Calculated properties

With r²SCAN on r²SCAN+rVV10 geometries, we obtain for an O vacancy at the 180° domain wall on (010) in polar orthorhombic (Pca2₁) ZrO2 (same tetragonal distortion in both domains, no polar-layer offset, q = 0, defect at nonpolar parent coordinates (0.25, 0.25, 0.25), 4-coordinate O site, 54 Å² of DW per defect) (remark: not checked against measurements) a binding energy to the wall (positive if they attract) of -0.015 eV and a size of its energy difference between the two domains of 0.002 eV.

With HSE06 on r²SCAN+rVV10 geometries, we obtain for an Al_Zr–V_O pair at the 180° domain wall lying in the (010) plane of the polar o-phase (Pca2₁) of ZrO2 (for a complex in the +1 charge state at (0, 0, 0) and (0.25, -0.25, -0.25) of the nonpolar parent cell, one per 54 Å² of wall, 3-fold oxygen site, tetragonal distortion unreversed, polar layers in registry) (remark: not checked against measurements; the wall slides freely from some places; uncorrected for its images' field, which can attract the wall) a binding energy to the wall (positive if they attract) of 0.366 eV.

Calculations on an Si_Hf–V_O pair at the 180° domain wall lying in the (100) plane of the polar o-phase (Pca2₁) of Hf0.5Zr0.5O2 (tetragonal pattern flipped across the wall, polar layers lined up, alternating cation planes stacked along c, complex in the 0 charge state occupying (0, 0, 0) and (0.25, -0.25, 0.25) of the nonpolar parent structure, 3-coordinated oxygen site, one complex every 51 Å² of wall) with r²SCAN+rVV10 (remark: not checked against measurements; the defect partly reverses its neighbours; the wall slides freely from some places) yield a binding energy to the wall (positive if they attract) of 0.192 eV.

With HSE06 on r²SCAN+rVV10 geometries, we obtain for P in place of N at the 180° domain wall on (10-10) in wurtzite AlN (the zigzag inversion boundary IDB*, charge 0, one defect per 185 Å² of wall) (remark: not checked against measurements) a binding energy to the wall (positive if they attract) of 0.039 eV and a size of its energy difference between the two domains of 0.000 eV.

Calculations on the N_O defect at a head-to-tail 90° (101) domain wall in tetragonal PbTiO3 (defect charge -1, position (0, 0.5, 0.5) in the cell of the nonpolar reference structure, wall area per defect 89 Å²) with HSE06 on r²SCAN+rVV10 geometries (remark: not checked against measurements; the periodic cell distorts the wall's potential step; uncorrected for its images' field, which can attract the wall) yield a binding energy to the wall (positive if they attract) of 0.120 eV and a size of its energy difference between the two domains of 0.036 eV.

With LDA on r²SCAN+rVV10 geometries, we obtain for an O vacancy at the 180° domain wall on (010) in polar orthorhombic (Pca2₁) HfO2 (with the tetragonal pattern kept and the polar layers in register, at -1% biaxial strain across the polar axis, charge 0, defect at (0.25, 0.75, 0.25) of the non-polar parent's cell, 3-fold O site, one defect per 53 Å² of wall) (remark: not checked against measurements) a binding energy to the wall (positive if they attract) of 0.060 eV and a size of its energy difference between the two domains of 0.000 eV.

With LDA on r²SCAN+rVV10 geometries, we obtain for W-doped 180° (100) domain wall (W on the Hf site) in the polar orthorhombic Pca2_1 phase of HfO2 (tetragonal mode flipped across the wall, polar layers aligned, charge state +2, fractional position (0, 0, 0) in the non-polar parent cell, 1 defect per 51 Å² of wall) (remark: not checked against measurements; uncorrected for its images' field, which can attract the wall) a binding energy to the wall (positive if they attract) of 0.165 eV and a size of its energy difference between the two domains of 0.004 eV.

Calculations on Fe in place of Ti paired with a vacancy of O at the 180° domain wall on (100) in tetragonal BaTiO3 (with a and b clamped to SrTiO3, charge +1, defect at (0.5, 0.5, 0.5) and (0.5, 0, 0.5) of the non-polar parent's cell, one defect per 65 Å² of wall) with LDA on r²SCAN+rVV10 geometries (remark: not checked against measurements; uncorrected for its images' field, which can attract the wall) yield a binding energy to the wall (positive if they attract) of 0.005 eV and a size of its energy difference between the two domains of 0.000 eV.

Calculations on substitutional Li on the Al site at the 180° domain wall lying in the (10-10) plane of wurtzite AlN (IDB*-type inversion domain wall (zigzag), defect in the -2 charge state, areal defect density 1/185 Å⁻²) with LDA on r²SCAN+rVV10 geometries (remark: not checked against measurements; uncorrected for its images' field, which can attract the wall) yield a binding energy to the wall (positive if they attract) of 0.270 eV and a size of its energy difference between the two domains of 0.000 eV.